r2SCAN meta-GGA run on cubic calcium metagermanate perovskite (Pm-3m) finished: ρ_calc = 5.131 g cm⁻³, ⟨d_NN⟩ = 2.021 Å, a-axis lattice constant = 3.733 Å, mean distance between the germanium site and the 6 closest atoms = 1.866 Å [measured: CaGeO3 (perovskite, Pnma): density 5.17 g/cm³]
HSE06 hybrid DFT run on trigonal NbWHfC3 (P3m1) (remark: without LO-TO splitting) finished: highest phonon wavenumber at q = 0 (without LO–TO splitting) = 764 cm^-1